hexagonal Nb$_{2}$CoNi$_{3}$ (P6$_{3}$/mmc, No. 194) was studied in SevenNet-l3i5 (machine-learned potential), where its bulk elastic modulus equals 236 GPa.

Within hybrid DFT (HSE06), SrMg5Bi4 (P-3m1) is found to have a computed widest band gap in the vicinity of the Fermi level of 0.585 eV and a computed gap between the highest occupied and lowest unoccupied levels of 0.585 eV.

Within DFT-LDA, P$_{\mathrm{Se}}$ (next to 6 La) in tetragonal La$_{4}$YSe$_{5}$ (I4/mmm, No. 139) (1 in 25) (remark: doubtful: it includes the strain energy of another functional's geometry) is found to have a substitution energy E$_{sub}$ of 0.47 eV.

Within MACE-MPA-0+D3(BJ) (machine-learned potential), Te2Se (R3m) is found to have a cell volume per atom of 29.2 Å3/atom.

Within DFT (PBEsol), the (10$\bar{1}$0) hexagonal La$_{3}$RhAg$_{2}$In$_{3}$ surface (P$\bar{6}$2m, No. 189) (6.5 Å film) is found to have a surface energy γ of 0.99 J m-2.

Neutral V$_{\mathrm{Si}}$ (site 7 of 7) in triclinic Si$_{7}$Ge$_{3}$Sn$_{4}$ (P1, No. 1) (28-atom cell) was studied in DFT (r2SCAN), where its maximum displacement of a host atom from its unrelaxed position equals 2.322 Å.

The (10-10) surface of Ti2Al (P63/mmc) (7.8 Å film) was studied in DFT (PBEsol), where its surface energy γ equals 2.42 J m-2.

Neutral Ba$_{\mathrm{i}}$ in tetragonal Ba$_{2}$CaAu$_{3}$Sn$_{4}$ (P$\bar{4}$m2, No. 115) (30-atom cell) was studied in DFT (PBEsol), where its DOS near E$_{F}$ (about ±0.4 eV) equals 0.413 states/eV per atom.

K substituting for Ba in Ba2Au4Sn3Sb (C222) (1 in 6) was studied in DFT (PBEsol), where its DOS near E$_{F}$ (about ±0.4 eV) equals 0.460 states/eV per atom.

Within hybrid DFT (HSE06), the (010) surface of Sc6SbSe5 (C2/m) (11.6 Å film) is found to have a computed band gap E$_{g}$ of 0.00 eV.

The (010) surface of Fe2Nb2O7 (C2/m) (8.1 Å film) was studied in DFT (r2SCAN), where its electron affinity χ equals 4.05 eV.

Within SevenNet-l3i5 (machine-learned potential), orthorhombic La$_{3}$Ni$_{2}$Ge$_{2}$ (Immm, No. 71) (remark: without LO-TO splitting) is found to have a maximum zone-center phonon frequency (no LO-TO splitting) of 213 cm^-1.

orthorhombic Au$_{2}$Ag$_{3}$ (Immm, No. 71) was studied in MACE-MPA-0 (machine-learned potential), where its lowest zone-centre optic mode frequency (negative when imaginary) equals 45.52 cm^-1.

the (101) tetragonal Ca$_{4}$PtAu surface (P4/mmm, No. 123) (12.1 Å film) was studied in DFT (PBEsol), where its surface energy γ equals 0.50 J m-2.

Cl substituting for S (site 1 of 2) in Ag2CdSnS3Se (Cm) (16.7% Cl) was studied in PBEsol+D3(BJ), where its computed widest band gap in the vicinity of the Fermi level equals 0.234 eV and its computed gap between the highest occupied and lowest unoccupied levels equals 0.000 eV.

Within DFT (r2SCAN), a neutral As vacancy (5-fold site) in NpAs2 (P4/nmm) (24-atom cell) is found to have a DOS near E$_{F}$ (about ±0.4 eV) of 0.659 states/eV per atom, a spin polarization near the Fermi level of 52.51 %, a total spin magnetic moment of the cell of 25.2 μ_B and a maximum site-projected spin moment of 3.301 μ_B.

tetragonal MgYGe (I4/mmm, No. 139) was studied in r2SCAN+SOC, where its DOS near E$_{F}$ (about ±0.4 eV) equals 0.312 states/eV per atom.

trigonal V$_{10}$Si$_{6}$C (P$\bar{3}$1m, No. 162) was studied in BEEF-vdW, where its DOS near E$_{F}$ (about ±0.4 eV) equals 0.720 states/eV per atom.

A freestanding sheet of monoclinic CaCdI$_{4}$ (C2/m, No. 12) (1 layer) was studied in TASK, where its VBM depth below vacuum equals 7.08 eV.

cubic ZrAu$_{2}$Ga (Fm$\bar{3}$m, No. 225) was studied in DFT (PBEsol), where its cell volume per atom equals 17.8 Å3/atom.

orthorhombic Hf$_{3}$CoGe$_{2}$ (Pnma, No. 62) was studied in r2SCAN+rVV10, where its DOS near E$_{F}$ (about ±0.4 eV) equals 0.572 states/eV per atom.

Within WC, the (101) surface of ScV2Ga4 (I4/mmm) (8.0 Å film) is found to have a DOS near E$_{F}$ (about ±0.2 eV) of 0.980 states/eV per atom.

trigonal GeBi$_{2}$Sb$_{2}$Te$_{7}$ (P$\bar{3}$m1, No. 164) was studied in hybrid DFT (HSE06), where its computed widest band gap in the vicinity of the Fermi level equals 0.745 eV and its computed gap between the highest occupied and lowest unoccupied levels equals 0.745 eV.

Nb substituting for Ta in a sheet of TaTe2 (1 in 12) was studied in DFT (r2SCAN) (remark: doubtful: the cells may differ in a second way, such as a distortion that only some of them made, so their differences needn't come from the stated change), where its cell length a equals 3.705 Å, its thickness between the outermost atoms equals 3.818 Å, its average distance from the impurity site to the 6 nearest atoms equals 2.836 Å and its relative variation of the area per atom equals -0.242 %.

I$_{\mathrm{Cl}}$ in orthorhombic BaVO$_{3}$Cl (Pnma, No. 62) (1 in 8) was studied in DFT (PBEsol), where its substitution energy E$_{sub}$ equals 1.52 eV.

Within HSE06+D3, monoclinic SrMg$_{2}$I$_{6}$ (C2/m, No. 12) is found to have a cell length a of 18.68 Å, a cell parameter along the b axis of 4.330 Å, a unit cell dimension c of 9.036 Å, a volumetric mass density of 4.186 g/cm^3, a mean nearest-neighbour (NN) spacing of 2.958 Å and a conventional unit cell angle β of 103.0 degrees.

Neutral V$_{\mathrm{Mg}}$ (next to 3 Ga, 1 Mg and 12 Zn) in monoclinic Mg$_{3}$Zn$_{8}$Ga (Cm, No. 8) (36-atom cell, from the pure elements) was studied in hybrid DFT (HSE06) (remark: doubtful: it includes the strain energy of another functional's geometry), where its formation energy equals 0.86 eV.

Within MS1, the (010) orthorhombic FrPbBi surface (Imm2, No. 44) (10.8 Å film) (remark: doubtful: it includes the strain energy of another functional's geometry) is found to have a surface energy γ of 0.16 J m-2.

rock-salt cadmium oxide was studied in DFT (r2SCAN), where its photon energy at which the absorption coefficient reaches 10 μm⁻¹ equals 2.268 eV, its reflectance R at λ = 589 nm equals 19.82 %, its refractive index n (λ = 589 nm) equals 2.532, its k (589 nm) equals 0.396 and its k (193 nm) equals 0.678. When it is measured, the refractive index is 2.37 (at 589 nm).

the (001) cubic Sr$_{8}$N$_{4}$O surface (F$\bar{4}$3m, No. 216) (16.2 Å film) was studied in HISS+SOC, where its computed band gap E$_{g}$ equals 0.00 eV.

Within hybrid DFT (HSE06), Y$_{\mathrm{Ba}}$ in monoclinic barium titanate (BaTiO$_{3}$) (P2$_{1}$/m, No. 11) (1 in 6) is found to have a cell length a of 5.668 Å, a cell parameter along the b axis of 5.349 Å, a unit cell dimension c of 6.637 Å, an average distance from the impurity site to the 5 nearest atoms of 2.220 Å and a ΔV/V (per-atom volumes) of -2.271 %.

Within DFT (r2SCAN), the (100) surface of Al2O3 (Cmc21) (9.7 Å film) is found to have an electron affinity χ of 6.02 eV. When Al2O3 (phase not stated) is measured, the electron affinity is 1.92 eV.